Relaxed structures from a DFT study of Cr on Si's site at the perfect 60° dislocation in Si (Fd-3m)

They can include metastable forms and reference structures, such as a clean host or a free molecule. Learned potentials proposed many of the starting structures, and made any amorphous part.

The defect in the dipole's cell (CrSi575, net moment 2 μB), relaxed in r2SCAN:
576
Lattice="18.2425 -18.9558 -1.0481 21.6862 18.9558 0.6063 0 0 15.3992" pbc="T T T"
Si 23.825 -0.406 -0.181
Si 25.963 0.442 -0.193
Si 17.628 -2.762 -0.061
Si 19.82 -16.2 0.007
Si 22.107 -15.402 0.021
Si 22.26 -5.926 0.049
Si 15.478 -3.597 0.006
Si 22.107 -3.561 -0.033
Si 24.316 -2.742 -0.014
Si 15.48 -15.432 0.064
Si 15.635 -13.081 0.133
Si 22.272 -13.033 0.07
Si 17.841 -12.25 0.087
Si 24.547 -12.271 0.111
Si 17.888 -9.891 0.105
Si 24.592 -9.876 0.108
Si 20.1 -9.086 0.081
Si 13.499 -6.832 0.144
Si 20.048 -6.723 0.05
Si 26.843 -6.65 0.122
Si 15.641 -5.95 0.086
Si 29.095 -3.304 0.14
Si 11.299 -3.179 0.142
Si 13.539 -9.15 0.173
Si 26.848 -9.075 0.167
Si 29.095 -5.758 0.186
Si 11.34 -9.881 0.34
Si 31.537 -2.633 0.349
Si 10.894 -0.931 0.33
Si 32.228 -0.323 0.444
Si 9.127 -6.142 0.48
Si 38.793 -0.425 0.509
Si 34.503 0.399 0.514
Si 6.912 -6.783 0.602
Si 9.144 -3.857 0.586
Si 34.947 2.734 0.727
Si 4.997 -2.739 0.754
Si 30.793 3.843 0.894
Si 33.024 6.77 0.878
Si 5.438 -0.406 0.967
Si 7.713 0.312 1.037
Si 1.144 0.413 0.971
Si 30.809 6.129 0.999
Si 8.401 2.621 1.132
Si 28.593 9.867 1.139
Si 29.045 0.916 1.151
Si 28.638 3.165 1.339
Si 10.843 3.29 1.341
Si 10.842 5.744 1.296
Si 26.437 6.818 1.336
Si 13.085 9.062 1.314
Si 26.393 9.136 1.306
Si 24.314 13.085 1.346
Si 17.671 5.912 1.433
Si 24.296 5.933 1.395
Si 13.095 6.635 1.36
Si 19.911 6.63 1.446
Cr 19.836 9.05 1.401
Si 15.34 9.862 1.372
Si 22.087 9.911 1.363
Si 15.389 12.256 1.37
Si 22.109 12.259 1.393
Si 17.661 13.022 1.412
Si 24.465 15.432 1.416
Si 15.619 2.721 1.496
Si 22.312 2.741 1.544
Si 17.828 3.542 1.516
Si 24.46 3.58 1.475
Si 17.829 15.39 1.461
Si 20.117 16.188 1.473
Si 13.976 -0.458 1.674
Si 20.54 -0.415 1.728
Si 16.116 0.385 1.664
Si 22.718 0.4 1.736
Si 27.185 -0.294 1.756
Si 18.756 -15.399 1.944
Si 18.757 -3.569 1.88
Si 25.545 -3.5 1.944
Si 14.377 -2.809 1.926
Si 20.941 -2.762 1.87
Si 16.519 -16.237 1.968
Si 18.928 -13.038 2.001
Si 21.166 -12.238 1.996
Si 21.218 -9.87 2.005
Si 16.794 -9.098 2.036
Si 23.456 -9.081 2.022
Si 16.737 -6.744 2.011
Si 23.42 -6.701 1.986
Si 18.922 -5.929 1.967
Si 25.654 -5.885 2.023
Si 12.364 -3.907 2.046
Si 27.785 -2.608 2.001
Si 14.574 -12.262 2.066
Si 14.61 -9.925 2.094
Si 27.972 -9.922 2.111
Si 30.228 -6.62 2.136
Si 12.435 -6.19 2.121
Si 32.518 -5.88 2.243
Si 10.235 -9.163 2.303
Si 32.638 -3.493 2.281
Si 34.985 -2.759 2.346
Si 31.168 0.713 2.265
Si 10.229 -6.863 2.365
Si 35.499 -0.429 2.435
Si 8.125 -2.951 2.546
Si 37.769 0.382 2.453
Si 5.863 -5.964 2.55
Si 5.938 -3.636 2.647
Si 33.954 3.615 2.669
Si 10.847 -0.898 2.776
Si 31.751 2.937 2.761
Si 34.055 5.945 2.773
Si 2.189 -0.395 2.897
Si 4.478 0.407 2.935
Si 8.569 -0.669 2.958
Si 4.952 2.744 2.993
Si 29.715 6.828 2.975
Si 29.696 9.131 3.034
Si 7.299 3.465 3.059
Si 7.419 5.856 3.093
Si 27.549 6.049 3.242
Si 9.708 6.598 3.197
Si 11.96 9.902 3.221
Si 25.304 9.934 3.226
Si 12.149 2.623 3.322
Si 14.287 5.877 3.306
Si 16.521 6.692 3.347
Si 23.19 6.723 3.318
Si 16.468 9.071 3.313
Si 23.128 9.077 3.295
Si 18.771 12.24 3.337
Si 25.341 12.261 3.258
Si 21.015 13.032 3.329
Si 25.559 2.796 3.419
Si 14.396 3.493 3.385
Si 27.645 3.724 3.371
Si 21.017 5.885 3.382
Si 18.692 9.878 3.362
Si 21.19 15.392 3.388
Si 23.434 16.223 3.37
Si 12.691 0.305 3.503
Si 18.993 2.746 3.463
Si 21.185 3.531 3.462
Si 17.223 -0.426 3.632
Si 19.386 0.398 3.624
Si 23.929 -0.394 3.684
Si 26.094 0.487 3.685
Si 22.11 -3.555 3.816
Si 17.636 -2.769 3.796
Si 24.326 -2.742 3.839
Si 19.82 -16.196 3.859
Si 15.465 -15.431 3.9
Si 22.103 -15.394 3.87
Si 22.271 -13.029 3.919
Si 17.839 -12.251 3.934
Si 20.1 -9.085 3.929
Si 20.05 -6.72 3.897
Si 15.64 -5.957 3.941
Si 22.263 -5.923 3.897
Si 15.488 -3.602 3.852
Si 11.222 -2.999 3.856
Si 15.629 -13.077 3.971
Si 24.544 -12.267 3.958
Si 17.888 -9.891 3.953
Si 24.591 -9.874 3.956
Si 26.847 -9.076 4.016
Si 13.512 -6.872 4.048
Si 26.839 -6.651 3.971
Si 29.089 -5.762 4.031
Si 29.08 -3.312 3.981
Si 13.542 -9.183 4.052
Si 11.336 -9.905 4.195
Si 31.504 -2.639 4.188
Si 32.058 -0.302 4.206
Si 9.136 -6.097 4.317
Si 34.402 0.411 4.323
Si 6.922 -6.756 4.444
Si 9.136 -3.798 4.41
Si 38.805 -0.429 4.365
Si 5.015 -2.747 4.62
Si 34.922 2.735 4.56
Si 33.014 6.743 4.735
Si 1.133 0.419 4.816
Si 30.801 3.784 4.77
Si 5.535 -0.422 4.857
Si 30.8 6.083 4.861
Si 7.88 0.289 4.975
Si 8.432 2.625 4.993
Si 28.599 9.891 4.982
Si 26.424 6.858 5.132
Si 26.393 9.168 5.128
Si 10.856 3.297 5.2
Si 10.846 5.747 5.15
Si 24.297 5.941 5.239
Si 13.096 6.635 5.211
Si 13.079 9.06 5.168
Si 15.332 9.86 5.23
Si 22.045 9.879 5.226
Si 22.097 12.239 5.245
Si 15.392 12.253 5.223
Si 24.307 13.065 5.209
Si 15.612 2.724 5.343
Si 28.716 2.984 5.325
Si 24.449 3.585 5.331
Si 17.674 5.907 5.285
Si 19.887 6.701 5.287
Si 19.836 9.068 5.258
Si 17.664 13.025 5.266
Si 17.833 15.389 5.313
Si 24.473 15.419 5.28
Si 20.117 16.187 5.323
Si 22.309 2.737 5.397
Si 17.827 3.539 5.367
Si 13.844 -0.504 5.497
Si 16.011 0.375 5.499
Si 20.552 -0.417 5.559
Si 22.72 0.398 5.557
Si 18.761 -3.573 5.734
Si 20.944 -2.764 5.72
Si 27.247 -0.32 5.68
Si 16.504 -16.232 5.81
Si 18.748 -15.402 5.793
Si 21.163 -12.241 5.847
Si 23.415 -6.706 5.837
Si 18.929 -5.931 5.818
Si 12.292 -3.739 5.809
Si 25.541 -3.51 5.797
Si 14.379 -2.812 5.763
Si 18.923 -13.041 5.851
Si 14.592 -12.275 5.921
Si 21.214 -9.873 5.856
Si 16.8 -9.096 5.886
Si 23.453 -9.086 5.873
Si 16.746 -6.742 5.862
Si 12.386 -6.064 5.937
Si 25.65 -5.892 5.875
Si 27.788 -2.639 5.859
Si 14.628 -9.95 5.954
Si 27.971 -9.917 5.961
Si 30.228 -6.613 5.984
Si 10.239 -9.145 6.143
Si 32.517 -5.87 6.088
Si 32.638 -3.478 6.122
Si 10.221 -6.842 6.204
Si 34.984 -2.752 6.19
Si 35.46 -0.415 6.246
Si 31.369 0.656 6.223
Si 37.749 0.386 6.284
Si 5.881 -5.958 6.406
Si 8.187 -2.951 6.419
Si 29.091 0.884 6.405
Si 5.982 -3.628 6.511
Si 33.999 3.624 6.533
Si 31.812 2.938 6.634
Si 34.072 5.95 6.629
Si 2.168 -0.393 6.727
Si 4.438 0.417 6.745
Si 4.951 2.748 6.835
Si 29.707 6.849 6.814
Si 8.77 -0.726 6.915
Si 7.298 3.479 6.9
Si 7.417 5.866 6.938
Si 29.699 9.149 6.874
Si 9.707 6.604 7.046
Si 27.573 3.893 7.135
Si 27.502 6.175 7.059
Si 23.14 9.084 7.143
Si 11.957 9.907 7.072
Si 25.325 9.911 7.085
Si 25.361 12.249 7.113
Si 12.152 2.592 7.181
Si 14.393 3.483 7.238
Si 14.282 5.868 7.158
Si 21.015 5.911 7.216
Si 16.516 6.685 7.196
Si 23.198 6.73 7.168
Si 16.478 9.065 7.158
Si 18.716 9.854 7.181
Si 18.77 12.223 7.184
Si 21.009 13.026 7.179
Si 21.181 15.387 7.236
Si 23.418 16.225 7.212
Si 18.997 2.745 7.313
Si 25.562 2.793 7.256
Si 21.182 3.551 7.304
Si 17.222 -0.42 7.447
Si 12.753 0.278 7.426
Si 23.826 -0.409 7.523
Si 19.398 0.398 7.455
Si 25.962 0.442 7.508
Si 17.627 -2.762 7.639
Si 19.82 -16.2 7.707
Si 22.106 -15.402 7.72
Si 20.048 -6.723 7.75
Si 22.259 -5.927 7.749
Si 15.478 -3.598 7.706
Si 22.107 -3.562 7.667
Si 24.316 -2.744 7.688
Si 15.48 -15.432 7.764
Si 15.635 -13.081 7.832
Si 22.272 -13.034 7.769
Si 24.546 -12.271 7.81
Si 17.84 -12.25 7.786
Si 17.888 -9.891 7.805
Si 24.591 -9.876 7.807
Si 20.099 -9.086 7.781
Si 13.499 -6.833 7.843
Si 26.842 -6.65 7.821
Si 15.641 -5.95 7.785
Si 29.095 -3.304 7.84
Si 11.299 -3.179 7.841
Si 13.539 -9.15 7.872
Si 26.846 -9.075 7.866
Si 29.095 -5.757 7.885
Si 11.34 -9.881 8.039
Si 31.536 -2.632 8.048
Si 10.893 -0.931 8.03
Si 32.228 -0.323 8.143
Si 9.127 -6.142 8.18
Si 38.793 -0.424 8.209
Si 34.502 0.401 8.214
Si 6.913 -6.783 8.301
Si 9.144 -3.856 8.286
Si 34.947 2.735 8.427
Si 4.99 -2.746 8.453
Si 30.794 3.843 8.594
Si 33.024 6.77 8.577
Si 5.434 -0.411 8.667
Si 7.71 0.31 8.737
Si 1.144 0.413 8.671
Si 30.809 6.128 8.699
Si 8.4 2.619 8.832
Si 28.596 9.867 8.838
Si 29.045 0.916 8.85
Si 28.64 3.164 9.039
Si 10.842 3.289 9.041
Si 10.84 5.743 8.995
Si 26.437 6.818 9.036
Si 13.085 9.06 9.014
Si 26.397 9.137 9.005
Si 24.301 13.068 9.047
Si 17.677 5.911 9.133
Si 24.295 5.936 9.095
Si 13.093 6.633 9.059
Si 19.889 6.706 9.133
Si 19.838 9.069 9.1
Si 15.342 9.861 9.072
Si 22.047 9.877 9.074
Si 22.095 12.237 9.093
Si 15.39 12.256 9.07
Si 17.665 13.019 9.111
Si 24.457 15.419 9.116
Si 15.623 2.724 9.195
Si 22.311 2.745 9.244
Si 17.831 3.545 9.215
Si 24.46 3.583 9.175
Si 17.831 15.389 9.16
Si 20.117 16.188 9.173
Si 13.976 -0.458 9.374
Si 20.54 -0.415 9.428
Si 16.115 0.387 9.363
Si 22.717 0.402 9.436
Si 27.186 -0.294 9.456
Si 18.756 -15.398 9.644
Si 18.757 -3.569 9.58
Si 25.546 -3.501 9.644
Si 14.377 -2.808 9.626
Si 20.941 -2.762 9.569
Si 16.519 -16.236 9.667
Si 18.927 -13.038 9.7
Si 21.166 -12.238 9.695
Si 21.218 -9.87 9.705
Si 16.794 -9.098 9.735
Si 23.455 -9.081 9.722
Si 16.737 -6.745 9.711
Si 23.419 -6.701 9.685
Si 18.921 -5.929 9.667
Si 25.654 -5.886 9.723
Si 12.365 -3.907 9.745
Si 27.785 -2.608 9.7
Si 14.574 -12.262 9.766
Si 14.61 -9.925 9.794
Si 27.97 -9.922 9.809
Si 30.228 -6.62 9.835
Si 12.435 -6.189 9.821
Si 32.519 -5.88 9.943
Si 10.238 -9.162 10.002
Si 32.638 -3.493 9.98
Si 34.985 -2.759 10.043
Si 31.168 0.713 9.965
Si 10.23 -6.862 10.065
Si 35.499 -0.428 10.134
Si 5.865 -5.963 10.25
Si 8.125 -2.951 10.245
Si 37.769 0.382 10.152
Si 5.939 -3.636 10.346
Si 33.955 3.615 10.369
Si 10.847 -0.898 10.475
Si 31.751 2.938 10.46
Si 34.055 5.945 10.473
Si 2.188 -0.397 10.596
Si 4.477 0.406 10.635
Si 8.569 -0.669 10.657
Si 4.952 2.743 10.693
Si 29.716 6.828 10.674
Si 29.7 9.131 10.732
Si 7.298 3.464 10.759
Si 7.418 5.856 10.792
Si 27.55 6.049 10.941
Si 9.707 6.598 10.896
Si 11.956 9.902 10.917
Si 25.308 9.936 10.924
Si 12.15 2.624 11.022
Si 14.286 5.876 11.005
Si 16.52 6.691 11.045
Si 23.19 6.728 11.019
Si 16.48 9.071 11.008
Si 23.136 9.083 10.993
Si 18.72 9.857 11.02
Si 18.774 12.227 11.035
Si 25.344 12.262 10.957
Si 21.014 13.029 11.029
Si 25.56 2.796 11.117
Si 14.396 3.493 11.084
Si 21.177 3.555 11.148
Si 27.646 3.724 11.07
Si 21.007 5.914 11.065
Si 21.189 15.39 11.087
Si 23.433 16.221 11.07
Si 12.691 0.305 11.202
Si 18.994 2.747 11.162
Si 17.223 -0.425 11.33
Si 19.386 0.399 11.324
Si 23.929 -0.396 11.382
Si 26.094 0.487 11.384
Si 22.11 -3.555 11.515
Si 17.635 -2.768 11.495
Si 24.327 -2.743 11.538
Si 19.821 -16.196 11.558
Si 15.465 -15.431 11.6
Si 22.103 -15.394 11.569
Si 22.27 -13.029 11.618
Si 17.839 -12.251 11.634
Si 20.099 -9.085 11.629
Si 20.05 -6.72 11.596
Si 15.64 -5.957 11.641
Si 22.263 -5.923 11.596
Si 15.489 -3.602 11.551
Si 11.222 -2.998 11.555
Si 15.629 -13.077 11.671
Si 24.544 -12.267 11.658
Si 17.887 -9.891 11.653
Si 24.591 -9.874 11.655
Si 26.847 -9.076 11.715
Si 13.512 -6.872 11.748
Si 26.839 -6.652 11.67
Si 29.089 -5.762 11.731
Si 29.08 -3.312 11.681
Si 13.542 -9.183 11.752
Si 11.336 -9.905 11.896
Si 31.504 -2.639 11.888
Si 32.058 -0.302 11.905
Si 9.137 -6.096 12.017
Si 34.402 0.41 12.023
Si 6.924 -6.756 12.143
Si 9.137 -3.798 12.11
Si 38.805 -0.429 12.064
Si 5.016 -2.747 12.32
Si 34.922 2.735 12.26
Si 33.014 6.743 12.435
Si 1.133 0.42 12.515
Si 30.801 3.784 12.47
Si 5.535 -0.422 12.557
Si 30.8 6.083 12.561
Si 7.88 0.289 12.674
Si 8.433 2.625 12.692
Si 28.605 9.892 12.679
Si 10.846 5.747 12.849
Si 26.425 6.858 12.83
Si 26.4 9.168 12.821
Si 10.857 3.297 12.899
Si 24.297 5.942 12.939
Si 13.096 6.636 12.91
Si 13.078 9.061 12.861
Si 19.837 9.07 12.947
Si 15.33 9.86 12.917
Si 22.048 9.878 12.925
Si 22.098 12.239 12.946
Si 15.392 12.253 12.923
Si 24.308 13.065 12.908
Si 15.612 2.725 13.043
Si 28.716 2.984 13.025
Si 24.45 3.586 13.028
Si 17.674 5.908 12.984
Si 19.886 6.705 12.986
Si 17.664 13.024 12.958
Si 17.833 15.389 13.009
Si 24.473 15.42 12.98
Si 20.117 16.187 13.021
Si 22.307 2.742 13.08
Si 17.827 3.54 13.066
Si 13.845 -0.503 13.197
Si 16.011 0.376 13.198
Si 22.719 0.401 13.249
Si 20.552 -0.416 13.258
Si 18.762 -3.572 13.433
Si 20.944 -2.763 13.419
Si 27.248 -0.32 13.379
Si 16.505 -16.233 13.51
Si 18.748 -15.402 13.492
Si 21.164 -12.241 13.547
Si 23.416 -6.706 13.536
Si 18.93 -5.931 13.518
Si 12.292 -3.738 13.509
Si 25.542 -3.51 13.497
Si 14.379 -2.811 13.463
Si 18.923 -13.041 13.55
Si 14.592 -12.275 13.621
Si 21.215 -9.873 13.555
Si 16.8 -9.096 13.586
Si 23.454 -9.086 13.572
Si 16.746 -6.741 13.562
Si 12.387 -6.064 13.637
Si 25.651 -5.892 13.575
Si 27.788 -2.639 13.559
Si 14.628 -9.95 13.654
Si 27.973 -9.917 13.66
Si 30.228 -6.613 13.683
Si 10.239 -9.145 13.844
Si 32.517 -5.87 13.788
Si 32.638 -3.478 13.821
Si 10.221 -6.842 13.904
Si 34.985 -2.754 13.887
Si 35.46 -0.417 13.945
Si 31.369 0.656 13.922
Si 37.749 0.385 13.983
Si 5.883 -5.957 14.105
Si 8.188 -2.95 14.119
Si 29.091 0.884 14.105
Si 5.984 -3.627 14.21
Si 33.999 3.624 14.233
Si 31.812 2.938 14.334
Si 34.072 5.95 14.329
Si 2.169 -0.391 14.426
Si 4.439 0.419 14.445
Si 4.951 2.749 14.534
Si 29.707 6.849 14.514
Si 8.771 -0.726 14.615
Si 7.299 3.48 14.599
Si 7.418 5.867 14.637
Si 29.699 9.149 14.575
Si 9.708 6.605 14.745
Si 27.573 3.893 14.834
Si 27.501 6.175 14.758
Si 16.465 9.069 14.849
Si 23.151 9.082 14.836
Si 11.96 9.907 14.769
Si 18.688 9.875 14.84
Si 25.335 9.911 14.777
Si 25.363 12.249 14.813
Si 12.152 2.593 14.88
Si 14.393 3.483 14.937
Si 14.284 5.87 14.857
Si 21.022 5.898 14.905
Si 16.517 6.689 14.894
Si 23.201 6.728 14.869
Si 18.77 12.237 14.884
Si 21.011 13.03 14.878
Si 21.183 15.389 14.935
Si 23.419 16.228 14.912
Si 18.997 2.748 15.012
Si 25.561 2.792 14.954
Si 21.187 3.538 14.994
Si 17.222 -0.42 15.145
Si 12.754 0.279 15.125
Si 19.399 0.399 15.154
